DFT results

| Compound | Symmetry | Case | Theory | Ionization energy [eV] |
|---|---|---|---|---|
| GaAlBAs3 | Imm2 | (100) surface, 11.3 Å film | DFT (r2SCAN) | 4.88 |
| half-Heusler lithium zinc arsenide(110) slab | - | 8.3 Å thick layer | HISS+SOC | 4.60 |
| germanium(IV) oxide(010) slab | Pna21 | 14.3 Å thick layer | HSEsol | 9.19 |
| CsBiSTe(11-20) slab | R3m | 8.7 Å thick layer | sX-LDA | 4.51 |
| Tl2SeI4(101) slab | I4/mmm | 17.6 Å thick layer | TASK | 5.52 |
| Ti2PdS6 | P-1 | sheet, 1 layer | MS-B86bl | 5.48 |
| MgCd3ZnTe5(11-20) slab | R3m | 9.0 Å thick layer | hybrid DFT (HSE06) | 5.90 |
| CsAu2F7(001) slab | C2/c | 6.3 Å thick layer | DFT-PBEsol | 7.75 |